First-principles data

unimolecular dissociation pathway Zr(OH)<sub>2</sub>⁻ → OH⁻ + Zr(OH) in vacuum
functional: ωB97M-V//ωB97X-D3(BJ)
remark: not checked against measurements
dissociation energy at 0 K: 4.27 eV

TeH⁺ + SH dissociation channel of isolated TeH(SH)⁺
functional: ωB97M-V//ωB97X-D3(BJ)
remark: not checked against measurements
dissociation energy at 0 K: 2.72 eV

the gas-phase dissociation TiEtCl⁺ → TiCl + C2H5⁺
functional: ωB97M-V//ωB97X-D3(BJ)
remark: not checked against measurements
dissociation energy at 0 K: 3.73 eV

RuI⁺ + CO dissociation channel of isolated RuI(CO)⁺
functional: ωB97M-V//ωB97X-D3(BJ)
remark: not checked against measurements
dissociation energy at 0 K: 1.45 eV

dissociation of rearranged TaF<sub>5</sub>(CO)⁺ into TaF<sub>4</sub>(CO)⁺ and F in the gas phase
functional: ωB97M-V//ωB97X-D3(BJ)
remark: not checked against measurements
dissociation energy at 0 K: 1.73 eV

gas-phase dissociation SnCl3(OSiMe3)⁺ → SnCl3 + OSiMe3⁺ (rearranged)
functional: ωB97M-V//ωB97X-D3(BJ)
remark: not checked against measurements
dissociation energy at 0 K: 0.50 eV

gas-phase dissociation Mo(dmae)⁺ → Mo⁺ + dmae, dmae: 2-dimethylaminoethoxo
functional: ωB97M-V//ωB97X-D3(BJ)
remark: not checked against measurements
dissociation energy at 0 K: 4.92 eV

gas-phase dissociation GeMe2⁺ → GeMe⁺ + CH3
functional: ωB97M-V//ωB97X-D3(BJ)
remark: not checked against measurements
dissociation energy at 0 K: 1.79 eV

gas-phase dissociation Ni(CO)3(SMe2)⁻ (in loosely held pieces) → Ni(CO)2(SMe2)⁻ + CO
functional: ωB97M-V//ωB97X-D3(BJ)
remark: not checked against measurements; the double hybrid and the other functionals disagree
dissociation energy at 0 K: 1.30 eV

gas-phase dissociation AlMe(hfac)⁻ → Al(hfac) + CH3⁻, hfac: hexafluoroacetylacetonato
functional: ωB97M-V//ωB97X-D3(BJ)
remark: not checked against measurements; a ground state's spin is unsure
dissociation energy at 0 K: 4.37 eV

gas-phase dissociation CMe4⁺ → tBu + CH3⁺, parent molecule: neopentane
functional: ωB97M-V//ωB97X-D3(BJ)
remark: not checked against measurements
dissociation energy at 0 K: 3.47 eV

gas-phase dissociation SiCl2(OMe2)⁺ → SiCl(OMe2) + Cl⁺
functional: ωB97M-V//ωB97X-D3(BJ)
remark: not checked against measurements
dissociation energy at 0 K: 9.75 eV